Simulation summary

compound; method; remark; result
TmN (100) (Fm-3m) on a MoO3 (100) (Pnma) substrate; r²SCAN+rVV10 with HSE06 band edges; 4f levels left out; "valence band offset of TmN with respect to MoO3 2.77 eV; conduction band offset of TmN with respect to MoO3 0.51 eV"
AlInAs2 (100) (P-4m2) [zincblende (110)] on an InAs (110) (F-43m) substrate; hybrid DFT (HSE06); not checked against measurements; "valence band offset of AlInAs2 with respect to InAs -0.22 eV; conduction band offset of AlInAs2 with respect to InAs 0.90 eV"
SiO2 (001) (I-42d) on a SiS2 (110) (Ibam) substrate; r²SCAN+rVV10 with HSE06 band edges; -; "valence band offset of SiO2 with respect to SiS2 -2.85 eV; conduction band offset of SiO2 with respect to SiS2 1.10 eV"
Mg2NF (001) (I41/amd) on an InGaO3 (11-20) (P63/mmc) substrate; r²SCAN+rVV10 with HSE06 band edges; -; "valence band offset of Mg2NF with respect to InGaO3 1.34 eV; conduction band offset of Mg2NF with respect to InGaO3 1.72 eV"
BaMg2Bi2 (0001) (P-3m1) on a BeO (11-20) (P63mc) substrate; r²SCAN+rVV10 with HSE06 band edges; -; "valence band offset of BaMg2Bi2 with respect to BeO 5.78 eV; conduction band offset of BaMg2Bi2 with respect to BeO -3.24 eV"
AlN (10-10) (P63mc) on a SrZn2P2 (10-11) (P-3m1) substrate; r²SCAN+rVV10 with HSE06 band edges; -; "valence band offset of AlN with respect to SrZn2P2 -2.38 eV; conduction band offset of AlN with respect to SrZn2P2 1.82 eV"
AlInAs2 (001) (P-4m2) [zincblende (100)] on a CdSe (100) (F-43m) substrate, lattice match 4; r²SCAN+rVV10 with dielectric-dependent hybrid r²SCAN band edges; not checked against measurements; "valence band offset of AlInAs2 with respect to CdSe 0.54 eV; conduction band offset of AlInAs2 with respect to CdSe 0.38 eV"
C2/m Ga2O3(100) on I-42d AgAlSe2(101); r²SCAN+rVV10 with HSE06 band edges; -; "valence band offset of Ga2O3 with respect to AgAlSe2 -2.67 eV; conduction band offset of Ga2O3 with respect to AgAlSe2 -0.82 eV"
AlGaAs2 (100) (P-4m2) [zincblende (110)] on a ZnSiAs2 (110) (I-42d) substrate; hybrid DFT (HSE06); not checked against measurements; "valence band offset of AlGaAs2 with respect to ZnSiAs2 -0.10 eV; conduction band offset of AlGaAs2 with respect to ZnSiAs2 -0.03 eV"
MgGeP2 (001) (I-42d) on a ZnSnP2 (100) (I-42d) substrate; r²SCAN+rVV10; not checked against measurements; "valence band offset of MgGeP2 with respect to ZnSnP2 -0.29 eV; conduction band offset of MgGeP2 with respect to ZnSnP2 0.10 eV"
Ba2ZnSb2 (110) (Ibam) on a Ca3BN3 (100) (P4/mmm) substrate; r²SCAN+rVV10 with HSE06 band edges; -; "valence band offset of Ba2ZnSb2 with respect to Ca3BN3 0.25 eV; conduction band offset of Ba2ZnSb2 with respect to Ca3BN3 -0.43 eV"
GaS (0001) (P63/mmc) on a 6H SiC (0001)B substrate; r²SCAN+rVV10 with HSE06 band edges; -; "valence band offset of GaS with respect to SiC -0.97 eV; conduction band offset of GaS with respect to SiC -1.60 eV"